We ran PBE on NdFe4P12 (Im-3) (remark: 4f moments left out) and found that its total magnetic moment per atom is 0.00 Bohr magnetons per atom. When it is measured, the saturation moment per atom is 0.101 μB (filled skutterudite, single crystal, 1.4 K, at 5 T, magnetization).